Computed values

Task: estimate the DFT (r2SCAN) result for La3Au9In2 in Immm.
Answer: principal EFG component Vzz at the In site -6.12 ×10²¹ V/m², asymmetry parameter of the electric field gradient at In 0.21, absolute value of eQV_zz/h at the indium nucleus 114 MHz and frequency of the uppermost In NQR line 19.0 MHz

Q: What does DFT (r2SCAN) give for Hf2Mn3Ge in R-3m?
A: The principal EFG component Vzz at the Hf site is -8.88 ×10²¹ V/m², the asymmetry parameter of the electric field gradient at Hf is 0.14, the absolute value of eQV_zz/h at the hafnium nucleus is 724 MHz, the frequency of the uppermost Hf NQR line is 155 MHz, the principal EFG component Vzz at the Mn site is -3.33 ×10²¹ V/m² and the asymmetry parameter of the electric field gradient at Mn is 0.70.

Q: What does DFT (r2SCAN) give for TiMnRh4Zn2 in P4/mmm?
A: The principal EFG component Vzz at the Ti site is -0.25 ×10²¹ V/m², the asymmetry parameter of the electric field gradient at Ti is 0.47, the absolute value of eQV_zz/h at the titanium nucleus is 1.46 MHz, the frequency of the uppermost Ti NQR line is 0.307 MHz, the principal EFG component Vzz at the Mn site is -0.29 ×10²¹ V/m² and the asymmetry parameter of the electric field gradient at Mn is 0.27.

Task: estimate the r2SCAN+rVV10 result for Ta3TeBr4Cl3 in P3m1.
Answer: principal EFG component Vzz at the Cl site -5.98 ×10²¹ V/m², asymmetry parameter of the electric field gradient at Cl 0.29, absolute value of eQV_zz/h at the chlorine nucleus 11.8 MHz and frequency of the uppermost Cl NQR line 5.99 MHz

Task: estimate the DFT (r2SCAN) result for Tb4MgIr in F-43m.
Answer: principal EFG component Vzz at the Mg site -0.09 ×10²¹ V/m², asymmetry parameter of the electric field gradient at Mg 0.00, absolute value of eQV_zz/h at the magnesium nucleus 0.436 MHz and frequency of the uppermost Mg NQR line 0.131 MHz

Q: What does DFT (r2SCAN) give for Mg8Rh2Ag in Cmmm?
A: The principal EFG component Vzz at the Rh site is -2.15 ×10²¹ V/m², the asymmetry parameter of the electric field gradient at Rh is 0.09, the principal EFG component Vzz at the Ag site is -3.79 ×10²¹ V/m² and the asymmetry parameter of the electric field gradient at Ag is 0.91.

Task: estimate the r2SCAN+rVV10 result for C18H28FeN14O2Se2 in P-1.
Answer: principal EFG component Vzz at the Se site 57.2 ×10²¹ V/m² and asymmetry parameter of the electric field gradient at Se 0.01

Q: What does r2SCAN+rVV10 give for CuNiMnTe3 in P21/m?
A: The principal EFG component Vzz at the Cu site is -1.29 ×10²¹ V/m², the asymmetry parameter of the electric field gradient at Cu is 0.90, the absolute value of eQV_zz/h at the copper nucleus is 6.86 MHz, the frequency of the uppermost Cu NQR line is 3.86 MHz, the principal EFG component Vzz at the Ni site is -1.19 ×10²¹ V/m² and the asymmetry parameter of the electric field gradient at Ni is 0.67.